Computed values

Ra2CmTaO6 in Fm-3m was studied in r2SCAN, where its enthalpy of formation equals -3.29 eV atom⁻¹.
CeHg3Se2F6 in C2/m was studied in r2SCAN+rVV10, where its mean Bader atomic volume of cerium equals 14.9 Å^3, its mean Bader atomic volume of mercury equals 23.8 Å^3, its mean Bader atomic volume of selenium equals 24.2 Å^3 and its mean Bader atomic volume of fluorine equals 13.7 Å^3.
Within r2SCAN+U, Na2Fe3Cl8 in R-3 is found to have a m_n* parallel to the (001) plane of 4.5 m_e.
Within r2SCAN, GeO2 in C2/m is found to have a conduction-band effective mass of 0.30 m_e.
Within r2SCAN, RbNaY2F8 (rubidium sodium yttrium fluoride) in Pmmm is found to have an effective mass of electrons along the crystallographic b axis of 0.63 m_e, an electron effective mass along a of 0.67 m_e and an electron effective mass along c of 0.67 m_e.
Within r2SCAN, Hf4TiZn5 in P4/mmm is found to have a shortest Ti–Zn bond length of 2.72 angstrom and a shortest Hf–Zn bond length of 2.83 angstrom.
Within r2SCAN, La3IrAu intermetallic in Cmcm is found to have a mean Bader atomic volume of lanthanum of 26.6 Å^3, a mean Bader atomic volume of iridium of 34.2 Å^3 and a mean Bader atomic volume of gold of 38.0 Å^3.
Within r2SCAN, Ag3AsO4 in P-43n is found to have a per-atom electron population of the occupied Ag(4d) states of 9.9, an Ag 4d-band center vs. VBM (occupied states) of -2.20 eV, a per-atom electron population of the occupied As(4s) states of 0.5, an As 4s-band center vs. VBM (occupied states) of -9.63 eV, a per-atom electron population of the occupied As(4p) states of 1.2 and an As 4p-band center vs. VBM (occupied states) of -6.08 eV.
Rb2PtAs (rubidium platinum arsenide) in Cmcm was studied in r2SCAN+rVV10, where its density of states at the Fermi level with spin-orbit coupling equals 0.31 per eV per atom.
The 99Ru Mössbauer spectrum of Ca2Ru2Si2C in C2/m was studied in r2SCAN, where its Ru IS vs. Ru metal equals -0.07 mm/s, its Ru Mössbauer quadrupole coupling constant e²qQ equals 0.12 mm/s, its principal component of the electric field gradient at the ruthenium site equals 1.59 ×10²¹ V/m² and its EFG asymmetry parameter η at the Ru site equals 0.77.
Within r2SCAN+rVV10, C2H7O8PSr in P21/c is found to have a shear modulus G of 23.0 GPa, a Young's modulus E of 58.7 GPa, a Poisson's ratio of 0.28, a density of 2.60 g/cm³, a bulk modulus −V(∂P/∂V) of 41.6 GPa and an A^U of 1.1.
Within r2SCAN, Sc2Mn2Ge2C in C2/m is found to have an absolute value of eQV_zz/h at the manganese nucleus of 39.9 MHz, a highest ν_NQR(Mn) of 11.9 MHz, a principal component of the electric field gradient at the germanium site of 7.82 ×10²¹ V/m², an EFG asymmetry parameter η at the Ge site of 0.02, an absolute value of eQV_zz/h at the germanium nucleus of 37.0 MHz and a highest ν_NQR(Ge) of 6.17 MHz.